Crystal & Space group & System & Functional & Result \\
\hline
HfSnS₄ & P3̄m1, No. 164 & - & DFT (LDA) & volume per atom 21.2 Å3/atom \\
HgGaTe₂ & R3̄m, No. 166 & - & PET-OMat-S (machine-learned potential) & C44 8.10 GPa; VRH Poisson's ratio 0.375; polycrystalline longitudinal elastic wave velocity vl 2.780 km s⁻¹; aggregate shear-wave velocity VS 1.244 km s⁻¹; θD from the mean sound velocity 138.2 K \\
PbGeCSi & Pm & +0.5% biaxial strain in the (001) plane & DFT-PBEsol & volume per atom 21.4 Å3/atom \\
MnFe2Ni2 & I4mm & - & DFT-PBE & cell parameter a 2.478 Å; cell parameter along the c axis 17.60 Å; ρ_calc 8.726 g/cc; average nearest-neighbor distance 2.439 Å; shortest Fe–neighbor distance in the first coordination shell 2.379 Å; longest Fe bond length in the first coordination shell 2.526 Å \\